- In4GaP2Sb3 (Cm): r²SCAN mixing energy relative to In$_{5}$P$_{2}$Sb$_{3}$ and Ga$_{5}$P$_{2}$Sb$_{3}$ in the Imm2 structure 21.55 meV atom⁻¹